ScAsTe (No. 62), (210)-oriented surface; r²SCAN+D4; surface energy: 0.82 J/m²
MgZn3Se4 (No. 121), (110)-oriented surface; r²SCAN+rVV10; surface energy: 0.57 J/m²
Ba2CaGe2N2 (P21/m), (101) surface; r2SCAN; surface energy: 0.69 J/m²
NdS2 (P21/c), (10-2) surface; r²SCAN+rVV10; surface energy: 0.88 J/m²